DFT-PBEsol predicts that Hg2 Mg2 Se3 Te1 [P-4m2] has a formation energy per atom of -0.68 eV/atom.